{"formula": "Co₈Pt₁₆BP₃", "sg": "P4/mmm", "xc": "r2SCAN", "bulk modulus B [GPa]": 225}
{"formula": "SrAu₄Zn₂", "sg": "I4/mmm", "xc": "r2SCAN", "bulk modulus B [GPa]": 97}
{"formula": "TiMoN₂", "sg": "Imm2", "xc": "r2SCAN", "bulk modulus B [GPa]": 334}
{"formula": "TiAlB₄", "sg": "P6/mmm", "xc": "r2SCAN", "bulk modulus B [GPa]": 223}
{"formula": "B₇AsO₁₂", "sg": "P3₁", "xc": "r2SCAN", "bulk modulus B [GPa]": 42}
{"formula": "SrCa₂Al₂N₄", "sg": "Cc", "xc": "r2SCAN", "bulk modulus B [GPa]": 114}
{"formula": "TaNbO₅", "sg": "C2", "xc": "r2SCAN", "bulk modulus B [GPa]": 131}
{"formula": "NaTi₉S₁₆", "sg": "P3̄m1", "xc": "r2SCAN", "bulk modulus B [GPa]": 39}
{"formula": "CuVWO6", "sg": "R3", "xc": "r2SCAN+U", "bulk modulus B [GPa]": 118}
{"formula": "CoGa(BO₃)₂", "sg": "R3̄", "xc": "r2SCAN", "bulk modulus B [GPa]": 227}
{"formula": "TaMnSb", "sg": "I4/mmm", "xc": "r2SCAN", "bulk modulus B [GPa]": 98}
{"formula": "RbBa₄Nb₁₃O₂₂", "sg": "I4mm", "xc": "r2SCAN", "bulk modulus B [GPa]": 179}
{"formula": "CaTaO₃", "sg": "Pnma", "xc": "r2SCAN", "bulk modulus B [GPa]": 185}
{"formula": "niobium tetratelluride", "sg": "P4/mcc", "xc": "r2SCAN+rVV10", "bulk modulus B [GPa]": 42}
{"formula": "Ta₂Nb₃C₄", "sg": "C2/m", "xc": "r2SCAN", "bulk modulus B [GPa]": 262}
{"formula": "ThTaC₂", "sg": "Pnma", "xc": "PBEsol", "bulk modulus B [GPa]": 218}
{"formula": "Sc₆Ga₂N", "sg": "Fm3̄m", "xc": "r2SCAN", "bulk modulus B [GPa]": 86}
{"formula": "HfMo6S14Br6Cl6", "sg": "R-3m", "xc": "r2SCAN+D4", "bulk modulus B [GPa]": 23}
{"formula": "Y₂PdGa", "sg": "Imma", "xc": "r2SCAN", "bulk modulus B [GPa]": 80}
{"formula": "iron monosilicide", "sg": "P6/mmm", "xc": "r2SCAN", "bulk modulus B [GPa]": 153, "observed": "FeSi (phase not stated): bulk modulus 172 GPa (isothermal, K' fixed at 4.0, P-V-T X-ray diffraction)"}
{"formula": "Cu₂HgSnS₄", "sg": "I4̄2m", "xc": "r2SCAN+rVV10", "bulk modulus B [GPa]": 75}
{"formula": "TiNi2Pt", "sg": "Cmcm", "xc": "r2SCAN", "bulk modulus B [GPa]": 228}
{"formula": "NiIn₃", "sg": "P4/nmm", "xc": "r2SCAN", "bulk modulus B [GPa]": 72}
{"formula": "Fe₃CuAl₄", "sg": "P4/mmm", "xc": "r2SCAN", "bulk modulus B [GPa]": 140}